Simulation summary

Crystal	System	Theory	Remark	Result
amorphous indium gallium oxide with an atomic In:Ga ratio of 2:1	Ga atom (neighbours O at 1.81, 1.86 and 1.87 Å; nearest metal Ga at 3.12 Å; 1.83 Å from the defect) with the most spin in its sphere at an O vacancy (charge +1; the missing O was bonded to 2 In and 1 Ga; nearest metals Ga at 1.8 Å, In at 2.2 Å, In at 2.6 Å, In at 3.2 Å and In at 3.4 Å)	HSE06 on r2SCAN geometries	a learned potential made the glass; it may ionize in a larger cell; this form is never the stable one in HSE06	net s spin on the atom (in its PAW sphere) 0.071 electrons; net p spin on the atom (in its PAW sphere) 0.084 electrons; net d spin on the atom (in its PAW sphere) 0.014 electrons
amorphous InGaZnO4 (a-InGaZnO4)	In atom (neighbours O at 2.12, 2.16, 2.17, 2.25, 2.38 and 2.39 Å; nearest metal Zn at 3.20 Å; 4.92 Å from the defect) at an O vacancy (charge +1; the missing O was bonded to 1 Ga and 3 Zn; nearest metals Zn at 1.8 Å, Zn at 1.9 Å, Zn at 2.6 Å, Ga at 3.0 Å and In at 3.4 Å)	LAK on r2SCAN geometries	a learned potential made the glass; this form is never the stable one in HSE06	net s spin on the atom (in its PAW sphere) 0.002 electrons; net p spin on the atom (in its PAW sphere) 0.000 electrons; net d spin on the atom (in its PAW sphere) 0.000 electrons
non-crystalline In–Ga–Zn oxide with [In]:[Ga]:[Zn] = 1:1:4	O atom (neighbours Zn at 1.90 Å (which has 3 O), Zn at 2.00 Å (4 O), Zn at 2.03 Å (5 O), Zn at 2.06 Å (4 O); 2.94 Å from the defect) at an O vacancy (charge +1; the missing O was bonded to 4 Zn; nearest metals Zn at 1.8 Å, Zn at 1.9 Å, Zn at 2.0 Å, Zn at 2.3 Å and Ga at 3.5 Å)	r2SCAN meta-GGA	a learned potential made the glass; this form is never the stable one in HSE06	net s spin on the atom (in its PAW sphere) 0.002 electrons; net p spin on the atom (in its PAW sphere) 0.056 electrons
non-crystalline In–Ga–Zn oxide with [In]:[Ga]:[Zn] = 1:3:2	O atom (neighbours Ga at 1.83 Å (which has 3 O), Zn at 1.88 Å (5 O), In at 2.25 Å (6 O); 2.89 Å from the defect) at an O vacancy (charge +1; the missing O was bonded to 2 Ga and 1 Zn; nearest metals Ga at 1.7 Å, Ga at 1.7 Å, Zn at 2.6 Å, Ga at 3.3 Å and Zn at 3.5 Å)	r2SCAN meta-GGA	a learned potential made the glass; this form is never the stable one in HSE06	net s spin on the atom (in its PAW sphere) 0.004 electrons; net p spin on the atom (in its PAW sphere) 0.046 electrons